DFT results

ordered Si₀.₅Ge₀.₂₅Sn₀.₂₅ in P3m1, Si-site Al (next to 1 Si and 3 Sn), 1 in 18 | r2SCAN meta-GGA (remark: doubtful: it includes the strain energy of another functional's geometry) | substitutional energy 0.4 eV
HfTiC2 in P4/mmm, V substituting for Ti, 1 in 8 | MACE-MPA-0 (machine-learned potential) | substitutional energy 1.2 eV
ordered Si₀.₅Ge₀.₅ in Pm, Si-site Al (site 3 of 6), 1 in 12 | PET-MAD-S 1.6 (machine-learned potential) | substitutional energy 0.5 eV
ordered TiS₀.₅Se₁.₅ in P3m1, Se-site I (site 2 of 3), 1 in 12 | DFT-LDA | substitutional energy -0.1 eV